Simulation summary

diamond cubic Si [Fd-3m], In on Si's site next to interstitial C, charge 0, spin 1/2, about Cs symmetry, nucleus: Si with 4 Si at 2.32 to 2.36 Å, 3.36 Å from the atom with the most spin, mean of 2 alike
functional: HSE06 hybrid DFT
remark: sensitive to the k-mesh
Voronoi spin population of the atom: 0.043 electrons
s-orbital spin population in the atom's PAW sphere: 0.005 electrons
l = 1 component of the spin population in the atom's PAW sphere: 0.018 electrons
atomic d spin population ρ_d (PAW sphere): 0.001 electrons

4H-silicon carbide, pair made of a nitrogen interstitial defect and a hydrogen interstitial defect, 4H polytype, charge +1, spin 1/2, about Cs symmetry, nucleus: Si with 4 C at 1.84 to 1.88 Å, 2.65 Å from the atom with the most spin, mean of 2 alike
functional: r2SCAN on HSE06 geometries
Voronoi spin population of the atom: 0.049 electrons